First-principles data

We ran SevenNet-0 (machine-learned potential) on ordered Hf0.8Zr0.2C in R-3m and found that its formation energy from the elements is -0.97 eV/atom.
When NbTa3As3P in C2 is calculated with PET-MAD-S 1.6 (machine-learned potential), the formation energy from the elements is -0.75 eV/atom.
We ran GGA-PBEsol on Ga4TeS3Se2 in P1 and found that its formation energy from the elements is -0.55 eV/atom.
We ran PET-OMat-S (machine-learned potential) on MoWTa in Fmm2 and found that its formation energy from the elements is -0.08 eV/atom.
In the lab, Hg2Mg (I4/mmm) shows a formation enthalpy of -60.5 kJ/mol (298 K, Knudsen effusion mass spectrometry). When Hg2Mg in C2/m is calculated with GGA-PBEsol, the formation energy from the elements is -0.20 eV/atom.
We ran r²SCAN on Sn2Ge2Hf3SiO16 in Pmm2 and found that its formation energy from the elements is -2.57 eV/atom.
When AuZnGe2 in Pmn2_1 is calculated with PET-OMAD-S (machine-learned potential) (remark: doubtful: it relaxed to a cell whose proportions differ from the given one's by over 8%), the formation energy from the elements is 0.08 eV/atom.
When TaNbC2 in P-6m2 is calculated with r²SCAN (remark: doubtful: it includes the strain energy of another functional's geometry), the formation energy from the elements is -0.26 eV/atom.
We ran GGA-PBEsol on LiAgCo2O4 in C2/m and found that its formation energy from the elements is -1.06 eV/atom.
When scandium sesquitelluride in R-3m is calculated with PBE+D2 (remark: doubtful: it includes the strain energy of another functional's geometry), the formation energy from the elements is -1.15 eV/atom.
We ran rev-vdW-DF2 on CuAgAs2Te2 in Pmn2_1 (remark: doubtful: it includes the strain energy of another functional's geometry) and found that its formation energy from the elements is 0.04 eV/atom.
When BiNa4Sb3Se8 in R-3m is calculated with GGA-PBE, the formation energy from the elements is -0.66 eV/atom.
When ordered CdS0.25Se0.75 in Cm is calculated with GGA-PBEsol, the formation energy from the elements is -0.58 eV/atom.
When AgNaO in I4/mmm is calculated with GGA-PBEsol, the formation energy from the elements is -0.82 eV/atom.
We ran PET-MAD-S 1.6 (machine-learned potential) on ordered W0.5Mo0.5N in P3m1 and found that its formation energy from the elements is -0.40 eV/atom.
In experiments on SiO2 (α), the formation enthalpy is -910.7 kJ/mol, or -3.146 eV/atom (single crystal, 298.15 K, calorimetry). When orthorhombic tridymite (silicon(IV) oxide) in C222_1 is calculated with GGA-PBE (remark: doubtful: it includes the strain energy of another functional's geometry), the formation energy from the elements is -2.71 eV/atom.